SrLuSb (I4/mmm, tetragonal) | HSE06 (remark: without LO-TO splitting) | highest Γ-point phonon frequency 128 cm^-1
TaWTi2C4 (R3m, rhombohedral) | GGA-PBEsol (remark: without LO-TO splitting) | highest Γ-point phonon frequency 712 cm^-1